Simulation summary

| compound | symmetry | method | ΔEf [eV per atom] |
|---|---|---|---|
| cubic ordered Hf0.25Zr0.75N | No. 221 | r2SCAN meta-GGA | -1.92 |